Compound; System; Theory; Remark; C 1s binding energy (referenced to the vacuum level of the adsorbate-free surface, calibrated to one measured line) [eV]
clean β-Si3N4(10-10) surface; C atom (bonded to 3 H and O) of intact adsorbed MeOH, adsorbed at a surface density of 0.76 × 10¹⁴ per cm²; PBEsol ΔSCF on r2SCAN+rVV10 geometries; "its lab check passed, but had no case like this; less sure, as electrons probably drifted into a level that the hole pulls down"; 293.79
α-Al2O3 (0001) (hydroxylated, bridging OH: 15.3 nm⁻²); "C atom (in C9H24N3Zr; bonded to 2 H, N and C; one of 3 alike) of the adsorbed product of the step O-H* + Zr(NEtMe)4 → O-Zr(NEtMe)3* + HNEtMe, adsorbed at a surface density of 0.73 × 10¹⁴ per cm²"; HSE06 ΔSCF on r2SCAN+rVV10 geometries; "its lab check passed, but had no case like this; the product may have lower forms"; 289.36